DFT results

1. ScGeSbO6 [P4_2nm, #102], W on the Sb site (W(Sb)): r2SCAN with HSE06 band edges transition level above valence band (+1/0) 2.93 eV, transition level below conduction band (+1/0) 0.86 eV
2. NiPt2Ag [R-3m, #166]: r²SCAN field gradient Vzz (Pt) 8.62 ×10²¹ V/m², field gradient's asymmetry (Pt) 0.00
3. zincblende GeSi [F-43m, #216], Ni on the Ge site (Ni(Ge)): HSE06 (remark: further charges may be stable) zero phonon line (electron capture at charge 0) 0.63 eV, relaxation energy (electron capture at charge 0) 0.19 eV, mean phonon energy (electron capture at charge 0) 31 meV, emission peak if radiative (electron capture at charge 0) 0.43 eV, emission width at 300 K (electron capture at charge 0) 0.25 eV
4. AlGaAs2(001) [zincblende (100)]/Pb2ZrTiO6(110) [perovskite (100)] heterostructure: r2SCAN+rVV10 with HSE06 band edges valence offset (film less substrate) 2.37 eV, conduction offset (film less substrate) 1.01 eV
5. HfCr4Al [F-43m, #216]: r2SCAN + SOC magnetic anisotropy constant 0.53 MJ/m³, magnetic anisotropy energy 0.076 meV per magnetic atom
6. (C4N4S4Cl2)(PF6) [C2/c, #15]: r2SCAN+rVV10 energy above hull 178 meV/atom, cohesive energy 4.33 eV/atom, density 2.19 g/cm³
7. Ta2VCo9 [P4/mmm, #123]: r2SCAN + SOC orbital moments (spins along c, Ta) -0.007 μB, orbital moments (spins along a, Ta) -0.009 μB
8. Ca3Al2Ge3O12 garnet, at T = 300 K: r²SCAN frequency below which heat is carried in 100 nm grains (50%) 101 cm-1, frequency below which heat is carried in 100 nm grains (90%) 226 cm-1
9. BaZnGe [P6_3/mmc, #194], holes: HSE06 + SOC Seebeck coefficient at 300 K (doping 1e+20 per cm³) 1 μV/K
10. KScO2 [R-3m], interstitial K: r2SCAN with HSE06 band edges (remark: further charges may be stable) transition level above valence band (+1/0) 4.87 eV
11. Tm3B5O12 [Pmna, #53], Zr on the Tm site (Zr(Tm)), site multiplicity 4, Wyckoff letter e, coordinates 0.13 0 0: r2SCAN with HSE06 band edges (remark: 4f levels left out) transition level below conduction band (0/-1) 0.21 eV
12. Fr2BiF6 [P-3m1]: r²SCAN energy above hull 12 meV/atom, density 6.57 g/cm³, formation energy with spin-orbit coupling -2.556 eV/atom
13. TlAuPuSe3 [Cmcm, #63]: r2SCAN+rVV10 field gradient Vzz (Au) -15.6 ×10²¹ V/m², field gradient's asymmetry (Au) 0.26, quadrupole coupling size (Au) 206 MHz, highest NQR line (Au) 104 MHz
14. YMoFe11 [Imm2, #44]: r2SCAN + SOC orbital moments (spins along c, Mo) 0.011 μB, orbital moments (spins along b, Mo) 0.011 μB
15. tetragonal perovskite BaTiO3, Co on the Ti site (Co(Ti)), in the growth limit that most favours this defect: r2SCAN with HSE06 band edges (remark: By its imaginary polar vibration the perfect crystal would distort at 0 K, and these numbers are for the undistorted form) formation energy with Fermi level at valence band top (charge 0) 1.18 eV, formation energy with Fermi level at valence band top (charge -1) 2.20 eV, formation energy with Fermi level at valence band top (charge -2) 3.86 eV, formation energy with Fermi level at valence band top (charge -3) 6.92 eV
16. VSb2 [C2/m]: r²SCAN (remark: The state that began with all its spins parallel has lost its moments, and lies 5.8 meV per spin above this order in r2SCAN, which is far less than parallel spins do in the model. So its spins don't follow the model, and none of these values can be relied on) Curie Weiss temperature -310 K
17. PtAu8Zn2 [C2/m]: r²SCAN field gradient Vzz (Pt) -3.38 ×10²¹ V/m², field gradient's asymmetry (Pt) 0.50
18. monoclinic ZrO2 [P2_1/c, #14], Nb on the Zr site (Nb(Zr)): r2SCAN with HSE06 band edges transition level above valence band (+1/0) 3.92 eV, transition level below conduction band (+1/0) 1.28 eV, transition level below conduction band (0/-1) 0.80 eV
19. AgIrSbO6 [P-31c, #163], 193Ir Mössbauer spectrum: r²SCAN quadrupole splitting (Ir) -0.80 mm/s, field gradient Vzz (Ir) -4.97 ×10²¹ V/m², field gradient's asymmetry (Ir) 0.54
20. Li3Mg2ReO6 [C2/m, #12]: r2SCAN shifted to the HSE06 gap refractive index at 589 nm 1.22
21. KY(BH4)4 [Cmcm], holes: HSE06 + SOC highest power factor over relaxation time (600 K) 13 ×10¹⁰ W/(m K² s), highest power factor over relaxation time (900 K) 13 ×10¹⁰ W/(m K² s)
22. C14H11CdClN4S [P-1]: r2SCAN+rVV10 shifted to the HSE06 gap Abbe number 7.0
23. Cu2P7 [C2/m], O on P's site, site 8j at 0.12 0.34 0.17: DD-RSH-CAM (remark: further charges may be stable) transition level above valence band (0/-1) 0.86 eV, transition level below conduction band (0/-1) 0.42 eV
24. Sb2TeSe2(0001)/hexagonal CdS(0001)A heterostructure: r2SCAN+rVV10 with HSE06 band edges (remark: this method missed its lab check) valence offset (film less substrate) 0.54 eV